We ran MS-B86bl on Hg$_{2}$CdTe$_{3}$ [Cc] and found that its computed HOMO-LUMO energy gap ΔE$_{HL}$ is 0.000 eV.
We ran HSE06 hybrid DFT on Cd2Sn2AsSb3 [C2] and found that its computed HOMO-LUMO energy gap ΔE$_{HL}$ is 0.177 eV.
We ran DFT-LDA on In substituting for Na (6-fold site) in Na2AuSn3 [P63/mmc] (1 in 8) and found that its computed HOMO-LUMO energy gap ΔE$_{HL}$ is 0.000 eV.
We ran GFN1-xTB (tight binding) on P$_{Si}$ in Ge$_{2}$Si [P31m] (1 out of 12) and found that its computed HOMO-LUMO energy gap ΔE$_{HL}$ is 0.000 eV.
We ran DFT (PBEsol) on Cr$_{Al}$ in Al$_{6}$Ge$_{5}$ [R$\bar{3}$c] (1 out of 24) (remark: doubtful: the moment doesn't fit the electron count, so bands are partly filled on this k-mesh) and found that its computed HOMO-LUMO energy gap ΔE$_{HL}$ is 0.000 eV.
We ran HISS on Se$_{Zn}$ in zinc metagermanate ilmenite (1 out of 8) and found that its computed HOMO-LUMO energy gap ΔE$_{HL}$ is 3.357 eV.
We ran HSE06 hybrid DFT on a neutral Si-on-Sn antisite (site 2 of 3) in Sn3Ge2Si3 [P3m1] (32-atom cell) and found that its computed HOMO-LUMO energy gap ΔE$_{HL}$ is 0.109 eV.
When neutral Sb$_{As}$ (site 2 of 4) in Ga$_{8}$PAs$_{4}$Sb$_{3}$ [Cm] (calculated in a cell of 32 atoms) is calculated with DFT (PBEsol), the computed HOMO-LUMO energy gap ΔE$_{HL}$ is 0.038 eV.
When Bi substituting for Te (site 7 of 8) in Sb6SeTe8 [P3m1] (1 in 32) is calculated with HSE06+D3(BJ), the computed HOMO-LUMO energy gap ΔE$_{HL}$ is 0.000 eV.
We ran r²SCANh on Tm$_{2}$Ba$_{3}$O$_{5}$Cl$_{2}$ [I4/mmm] and found that its computed HOMO-LUMO energy gap ΔE$_{HL}$ is 4.182 eV and its largest single-site spin moment (m$_{max}$) is 1.960 μ_B.
We ran SCAN0 on Sb$_{S}$ (site 1 of 4) in HgAgPS$_{4}$ [Pc] (1 out of 16) and found that its computed HOMO-LUMO energy gap ΔE$_{HL}$ is 1.890 eV, its total spin magnetic moment of the cell is 1 μ_B and its largest single-site spin moment (m$_{max}$) is 0.477 μ_B.
We ran HSE06+D3(BJ) on Sn substituting for Bi (site 3 of 4) in BiBr [P-1] (1 in 16) (remark: doubtful: the run may have ended in a false, metastable or unconverged electronic or spin state) and found that its computed HOMO-LUMO energy gap ΔE$_{HL}$ is 0.000 eV, its total spin magnetic moment of the cell is 0.500 μ_B and its largest single-site spin moment (m$_{max}$) is 0.164 μ_B.